DFT results

According to RPBE at r²SCAN's lattice, the vacancy-N pair (v_Te–N_Te) in ZnTe (charge +1, Cs symmetry) (remark: the structure may be metastable in r2SCAN; further local modes may be missing) has a ⟨d(N–Zn)⟩ (defect N, 4 neighbors, 64-site cell, 1 k-point) of 1.991 angstrom.